Computed values

Al<sub>2</sub>Th<sub>2</sub>O<sub>5</sub>S<sub>2</sub> (I4/mmm) / DFT-r2SCAN / formation energy -3.13 eV per atom
W<sub>4</sub>FeB<sub>4</sub> (tungsten iron boride) (Amm2) / DFT-r2SCAN / formation energy -0.37 eV per atom